Computed values

trigonal AlB₃P₂As₂ (space group P3m1, #156) was studied in r2SCAN, where its volume per atom equals 15 Å³ per atom.
Au substituting for Pt in Hf6PtSn (space group Pm-3) (1 in 4) was studied in r2SCAN, where its average DOS within approximately ±0.4 eV of the Fermi level equals 0.846 states/eV per atom.
A neutral Au vacancy in MgAuSb (space group I-4m2) (under -2% of biaxial strain in the (001) plane, 24-atom cell, from the pure elements) was studied in r²SCAN+D3(BJ) (remark: doubtful: it includes the strain energy of another functional's geometry), where its formation enthalpy equals 0.7 eV.
Within r²SCAN+SOC, a neutral vacancy on the strontium sublattice in tetragonal Sr₂RuGaN (space group P4/mmm, #123) (30-atom cell, μi = μi(pure element)) is found to have a formation enthalpy of 0.9 eV.
Within r²SCAN+D3(BJ)-ATM, tetragonal SrYSe₂F (101) (space group P4/nmm, #129) (7.8 Å thick film) is found to have a theoretical direct band gap of 1.666 eV.
Within r²SCAN+rVV10, tetragonal Sr₂NiO₃Cl (100) (space group P4/nmm, #129) (9.5 Å thick film) is found to have an E_vac − EF of 4.6 eV.
Within optB88-vdW, Zr substituting for V (site 2 of 2) in V4InC2Sb (space group P-6m2) (1 in 16) (remark: doubtful: it includes the strain energy of another functional's geometry) is found to have a substitutional energy of -0.6 eV.
Within vdW-DF2, a hydrogen dopant on an oxygen site (site 4 of 8) in monoclinic silica (space group C2/m, #12) (substitution level 1/24) (remark: doubtful: it includes the strain energy of another functional's geometry) is found to have a substitutional energy of 6.7 eV.
BaPt2As2 (space group I4/mmm) was studied in PBEsol, where its B0 equals 113 GPa.
A hafnium dopant on a niobium site in tetragonal Nb₄O₅ (space group P4₂/nmc, #137) (substitution level 1/16) was studied in PET-MAD-S 1.6 (machine-learned potential), where its substitutional energy equals -1.5 eV.
Within r2SCAN, monoclinic Ca₆SeTe₅ (space group C2/m, #12) is found to have a ΘD (elastic) of 267.3 K.
Within PBEsol, the (110) surface of Pb4GeSe5 (space group I4) (13.4 Å film) is found to have an ionization potential of 4.4 eV.
Within PBEsol, tetragonal Sc₅RhAu₄ (space group P4/mmm, #123) is found to have a volume per atom of 18 Å³ per atom.
Within vdW-DF3-opt1, a neutral S-on-Te antisite (site 1 of 5) in Ge7S2Te5 (space group Cm) (56-atom cell, from the pure elements) (remark: doubtful: it includes the strain energy of another functional's geometry) is found to have a formation enthalpy of -0.3 eV.
Within WC, a selenium dopant on a sulfur site in orthorhombic CsRbS₂ (space group Imm2, #44) (12.5% Se-doped) is found to have a theoretical largest Eg near the Fermi energy of 1.621 eV and a theoretical occupied-unoccupied gap of 1.621 eV.
The (001) surface of PtSbSe (space group P213) (12.7 Å film) was studied in PBEsol, where its γ_surf equals 0.5 J m⁻².